Simulation summary

crystal  space group  system  functional  remark  result
HfNi4Al3  P4/mmm  Pb substituting for Al (site 3 of 3), 1 in 12  DFT-LDA  doubtful: it includes the strain energy of another functional's geometry  energy of substitution 2.47 eV
(1 1 0)-oriented Ti2Se surface  C2/m  thickness t = 9.8 Å  hybrid DFT (HSE06)  doubtful: it includes the strain energy of another functional's geometry  surface energy per unit area 1.47 J/m^2
(1 1 0)-oriented PtGe2 surface  Pnnm  thickness t = 12.7 Å  DFT (r2SCAN)  -  mean density of states in a window of roughly ±0.4 eV centred on EF 0.318 states/eV per atom
Lu2ScHfN4  Cmmm  -  DFT (r2SCAN)  -  mean bond length at the Lu site for 6-fold coordination 2.313 angstrom
TiSi4TaC6  P3m1  P substituting for Si (site 1 of 4), 1 in 16  DFT (r2SCAN)  -  energy of substitution 0.78 eV
BiAs2S4  P1  -  DFT (r2SCAN)  -  theoretical largest Eg near the Fermi energy 1.554 eV; theoretical energy gap between occupied and unoccupied states 1.554 eV
Sb8Te3  C2/m  -  r2SCAN+rVV10  -  a 7.476 angstrom; b-axis lattice constant 4.325 angstrom; c 21.70 angstrom; ρ_calc 6.462 g/cm^3; average nearest-neighbor distance 2.979 angstrom; mean bond length at the Te site for 3-fold coordination 3.067 angstrom
(1 0 0)-oriented TlCuBiCl6 surface  C2  thickness t = 10.4 Å  DFT (PBEsol)  -  surface energy per unit area 0.16 J/m^2
Rh3IrGe4  Pm  neutral Rh antisite on the Ge site (RhGe) (site 4 of 4), 32-site supercell  hybrid DFT (HSE06)  -  mean density of states in a window of roughly ±0.4 eV centred on EF 0.345 states/eV per atom
V4N2PAs  P-6m2  -  DFT (PBEsol)  -  lowest Γ-point phonon frequency excluding acoustic modes (imaginary reported as negative) 121.7 cm-1
monoclinic Gd2O3  C2/m  Ca on the Gd site (CaGd) (site 2 of 3), 1 in every 12 substituted  hybrid DFT (HSE06)  doubtful: it includes the strain energy of another functional's geometry  energy of substitution 4.38 eV
VNiPtSi3  I2_12_12_1  -  PET-OMat-S (machine-learned potential)  -  bulk modulus 157 GPa
(1 1 0)-oriented TiAu3Zn2 surface  P4/mmm  thickness t = 8.6 Å  DFT (PBEsol)  -  net magnetization 0.15 μB/atom
Y2TaBiO8  I-4m2  -  TASK  doubtful  CBM effective mass 0.99 mₑ
(1 1 0)-oriented Hf3RuZn2 surface  P4/mmm  thickness t = 4.6 Å  N12  -  work function 3.79 eV
1T-PtS2  P-3m1  Ru on the Pt site (RuPt), 1 in every 9 substituted  r2SCAN+D3(BJ)  doubtful: the moment doesn't fit the electron count, so bands are partly filled on this k-mesh  total spin moment per cell 1.376 Bohr magnetons; maximum site-projected spin moment 0.620 Bohr magnetons
ζ′-Au5Sn  -  Mo on the Sn site (MoSn), 1 in every 4 substituted  DFT (r2SCAN)  -  mean density of states in a window of roughly ±0.4 eV centred on EF 0.411 states/eV per atom
Hf2ZrNb2S10  P3m1  neutral S-site vacancy (VS) (site 9 of 10), 45-site supercell  HISS  -  mean density of states in a window of roughly ±0.4 eV centred on EF 0.210 states/eV per atom
(1 1 0)-oriented ZrCoNiSn surface  F-43m  thickness t = 11.0 Å  DFT (PBEsol)  -  surface energy per unit area 1.60 J/m^2
BaCaZnBi2  Cmc2_1  -  DFT (r2SCAN)  -  mh* (harmonic average over directions) 0.197 mₑ
Cd4SeTe3  Pc  neutral Cd vacancy (site 1 of 4), 32-atom cell  DD-r2SCANH  doubtful  total spin moment per cell 2 Bohr magnetons
Nb5In  P4/mmm  neutral Nb-site vacancy (VNb) (next to 14 Nb), In-rich case, periodic cell with 24 atoms  r2SCAN+D3(BJ)-ATM  -  E_f 4.17 eV
(10-10)-oriented Al3PAs2 surface  P6_3mc  thickness t = 10.3 Å  DFT (PBEsol)  -  IP 5.40 eV
TaSn3S7Se  P3m1  -  r2SCAN+D3(BJ)-ATM  -  mean density of states in a window of roughly ±0.4 eV centred on EF 0.190 states/eV per atom